{"formula": "Ga4SbAs3", "sg": "P-43m", "xc": "r2SCAN", "mean static permittivity": 14.8, "mean polar phonon [meV]": 34, "mean phonon [meV]": 21}
{"formula": "Cs2PdI2Cl4", "sg": "I4/mmm", "xc": "r2SCAN", "mean static permittivity": 25.4, "mean polar phonon [meV]": 11, "mean phonon [meV]": 15}